First-principles data

RPBE run on a single Ru adatom at an A step (with a square microfacet), with Sb in every third site of its edge, of Ru(0001) (remark: the adatom is metastable, as it's lower once it enters or rearranges the surface; functionals disagree on its spin; the added element's arrangement is assumed) finished: total-energy difference, adatom at the base of the step minus adatom on the terrace = -1.054 eV